Simulation summary

- FeTiS2 in P-3m1: r2SCAN+rVV10 crystallographic density D_x 4.71 g/cm3, energy relative to competing phases 93 meV atom⁻¹, atomisation energy per atom 5.09 eV per atom, DOS at the Fermi level 0.63 per eV per atom
- CuV2Se4 in Fd-3m: PBE magnetization M 0.43 μB/atom
- CsCdAs in P-6m2: r2SCAN+rVV10 atomic volume 34.2 Å³/atom
- Li2PtIrTe4 in P-3m1: r²SCAN formation enthalpy -0.56 eV per atom